Cl-covered Pd(110) at a coverage of 9.3 Cl atoms/nm², starting from the clean surface, cell area 0.86 nm² | r2SCAN+rVV10 (remark: a rebuilt layer, which a real surface needn't reach; from a provisional projection; its electronic state is in doubt; r2SCAN+rVV10's magnetism here may be an artefact) | mean ICOHP before the modification step for the back bonds to palladium that remain intact, at a lifted surface palladium atom bonded to 4 of the added chlorine atoms -1.00 eV | mean ICOHP of unbroken backbonds to Pd after surface modification (lifted surface Pd bound to 4 of the added Cl atoms) -0.16 eV